Simulation summary

r²SCAN+U run on BaCoSbO5 in C2/c finished: atomic volume = 14.3 Å³/atom
r2SCAN meta-GGA run on Sc6Ag5Al in Cmmm finished: atomic volume = 19.9 Å³/atom